Simulation summary

With Stillinger-Weber (force field), we obtain for CdTe4Zn3 (P-43m) a Voigt–Reuss–Hill shear modulus of 21.64 GPa, an E_VRH of 57.20 GPa, a single-crystal elastic constant C11 of 76.50 GPa, a single-crystal elastic constant C12 of 42.07 GPa and a single-crystal elastic constant C44 of 25.21 GPa.
With r²SCAN, we obtain for Nb2Se8TiV (C2/m) a near-Fermi-level density of states (DOS, window half-width ≈ 0.4 eV) of 0.439 states/eV per atom, a spin polarization near E_F of 52.71 % and a largest atomic spin magnetic moment of 1.829 μ_B.